First-principles data

Formula & System & Method & Remark & Ta 4f7/2 binding energy (referenced to the Fermi level, calibrated to one measured line) [eV] \\
\hline
bare cubic TaN(100), distorted & surface Ta atom (bonded to 5 N, and to Cl of the adsorbate; 0.6 Å below the adsorbate-free surface's top heavy atom; one of 3 alike) beside reacted SiHCl3 (split into Cl2HSi (on Ta) and Cl (on Ta)), coverage 0.65 per nm² & RPBE ΔSCF on r2SCAN+rVV10 geometries & its lab check passed, but had no case like this; the thin slab distorts; the surface is metastable, as it has a lower form; the slab is probably too thin, so it may be 0.4 eV off; its calibration, in a metal, may not carry over; other products may be lower & 23.88 \\